Simulation summary

The etch step (*Si)SiCl3 + HCl(g) → *SiH + SiCl4(g) (HCl breaking the last Si-Si back bond; once the site has reacted with 2 Cl2) on silicon (100)-(2×1) with a single chlorine on each dimer atom (1.18 nm² supercell) was studied in r²SCAN+rVV10 (remark: includes the strain of a crowded layer), where its equilibrium length of the newly formed Si-H bond in the optimized product structure equals 1.47 Å.